Crystal; Symmetry; Case; Method; Remark; Spectral width of the emission at T = 0 K (e⁻ capture, initial q = +3) [eV]
4H-carborundum; P6_3mc; carbon vacancy adjacent to a phosphorus-on-carbon substitution, on the quasi-cubic site of C and the quasi-cubic site of C, net spin 0 μB at charge +3 and 1 μB at charge +2; DFT-HSE06; "the pair isn't bound at some charges; such values missed their lab check"; 0.37